Calculated properties

## Zn3S2Se (Cc)
Stillinger-Weber (force field) results
cell volume per atom: 21.0 A^3/atom

## Ir2Co3 (Immm), (001) surface, 12.9 Å film
BLYP results
electron work function: 4.01 eV

## beta-Ga2O3(100) surface (C2/m, No. 12), 6.0 Å thin film
PW91 results
E_vac − E_VBM: 7.12 eV

## anatase TiO2 (I41/amd), (100) surface, 3.8 Å film
PBEsol results
mean nearest-neighbor separation: 1.833 Å
slab thickness d between the centres of the outermost atoms: 2.161 Å
shortest nearest-neighbor distance: 1.777 Å